{"formula": "CaNi₂TeO₆", "sg": "R3, rhombohedral", "case": "temperature: 300 K", "xc": "r²SCAN+U", "lattice thermal conductivity κ_L of an individual 100 nm crystallite along the a axis [W m⁻¹ K⁻¹]": 4.7, "lattice contribution to the thermal conductivity along b within one grain of size 100 nm [W m⁻¹ K⁻¹]": 4.7, "intragrain lattice thermal conductivity along c for a grain size of 100 nm [W m⁻¹ K⁻¹]": 4.1}
{"formula": "FeCrV₄O₁₂", "sg": "C2, monoclinic", "case": "temperature: 300 K", "xc": "r²SCAN+U", "lattice thermal conductivity κ_L of an individual 100 nm crystallite along the a axis [W m⁻¹ K⁻¹]": 2.2, "lattice contribution to the thermal conductivity along b within one grain of size 100 nm [W m⁻¹ K⁻¹]": 2.7, "intragrain lattice thermal conductivity along c for a grain size of 100 nm [W m⁻¹ K⁻¹]": 3.6}
{"formula": "La3BeAlS7", "sg": "P63", "case": "at 600 K", "xc": "r²SCAN", "lattice thermal conductivity κ_L of an individual 100 nm crystallite along the a axis [W m⁻¹ K⁻¹]": 0.83, "lattice contribution to the thermal conductivity along b within one grain of size 100 nm [W m⁻¹ K⁻¹]": 0.83, "intragrain lattice thermal conductivity along c for a grain size of 100 nm [W m⁻¹ K⁻¹]": 1.5}
{"formula": "columbite-type NiV₂O₆", "sg": "Pbcn, orthorhombic", "case": "temperature: 600 K", "xc": "r²SCAN+U", "lattice thermal conductivity κ_L of an individual 100 nm crystallite along the a axis [W m⁻¹ K⁻¹]": 2.6, "lattice contribution to the thermal conductivity along b within one grain of size 100 nm [W m⁻¹ K⁻¹]": 2.5, "intragrain lattice thermal conductivity along c for a grain size of 100 nm [W m⁻¹ K⁻¹]": 3.9}
{"formula": "CoMnO3", "sg": "R-3", "case": "at 600 K", "xc": "r²SCAN+U", "lattice thermal conductivity κ_L of an individual 100 nm crystallite along the a axis [W m⁻¹ K⁻¹]": 6.2, "lattice contribution to the thermal conductivity along b within one grain of size 100 nm [W m⁻¹ K⁻¹]": 6.2, "intragrain lattice thermal conductivity along c for a grain size of 100 nm [W m⁻¹ K⁻¹]": 4.7}
{"formula": "K2ZrGe2O7", "sg": "C2/c", "case": "at 300 K", "xc": "r²SCAN", "lattice thermal conductivity κ_L of an individual 100 nm crystallite along the a axis [W m⁻¹ K⁻¹]": 2.0, "lattice contribution to the thermal conductivity along b within one grain of size 100 nm [W m⁻¹ K⁻¹]": 1.9, "intragrain lattice thermal conductivity along c for a grain size of 100 nm [W m⁻¹ K⁻¹]": 1.7}
{"formula": "Mg3WO6", "sg": "R-3", "case": "at 300 K", "xc": "r²SCAN", "lattice thermal conductivity κ_L of an individual 100 nm crystallite along the a axis [W m⁻¹ K⁻¹]": 3.0, "lattice contribution to the thermal conductivity along b within one grain of size 100 nm [W m⁻¹ K⁻¹]": 3.0, "intragrain lattice thermal conductivity along c for a grain size of 100 nm [W m⁻¹ K⁻¹]": 2.5}
{"formula": "ordered W₀.₅Mo₀.₅Te₁.₅Se₀.₅", "sg": "P3m1, trigonal", "case": "temperature: 600 K", "xc": "r²SCAN+rVV10", "lattice thermal conductivity κ_L of an individual 100 nm crystallite along the a axis [W m⁻¹ K⁻¹]": 9.1, "lattice contribution to the thermal conductivity along b within one grain of size 100 nm [W m⁻¹ K⁻¹]": 9.1, "intragrain lattice thermal conductivity along c for a grain size of 100 nm [W m⁻¹ K⁻¹]": 0.26}